First-principles data

1. titanium orthosilicate (TiSiO4) in P2, uniaxial [010] strain of +1.5%: AM05 calculated Eg^dir 3.968 eV
2. CsCl-type rubidium chloride: HSE06 calculated Eg^dir 6.169 eV; vs observed: RbCl (NaCl structure, Fm-3m): band gap = 8.5 eV
3. InAlO3 in R3c, (0001)-plane biaxial strain: +1.5%: PBE+D3 calculated Eg^dir 2.113 eV
4. HfSi2O6 in C222, sheared by +3% between the [001] and [100] axes: HSE06@PBE calculated Eg^dir 6.882 eV